Calculated properties

HSE06 gives oxygen interstitial near the heterointerface of an amorphous HfO2 film on amorphous In3GaZn2O8 (located 1.0 Å from interface 1 within a-HfO2, at q = +2 bonded to 2 Hf + 1 O + 1 Zn, at q = -2 bonded to 1 Hf + 1 In + 1 Zn) (remark: one site in one model; this method missed its lab check) a trap energy ET − EV for the +1/0 transition, with respect to the a-In3GaZn2O8 valence band of 1.11 eV, an E_CBM(a-In3GaZn2O8) − ε(+1/0) of 1.16 eV, a trap energy ET − EV for the +1/0 transition, with respect to the a-HfO2 valence band of 1.53 eV, an E_CBM(a-HfO2) − ε(+1/0) of 4.02 eV, a trap energy ET − EV for the 0/-2 transition, with respect to the a-In3GaZn2O8 valence band of 1.60 eV and an E_CBM(a-In3GaZn2O8) − ε(0/-2) of 0.67 eV.